{"compound": "V2NbGa2", "space_group": "P4/mbm", "method": "r2SCAN meta-GGA", "a-axis lattice constant [Å]": 6.782, "unit-cell parameter c [Å]": 3.237, "ρ [g cm⁻³]": 7.457, "average nearest-neighbour interatomic distance [Å]": 2.505, "mean bond length at the Nb site for 14-fold coordination [Å]": 2.930}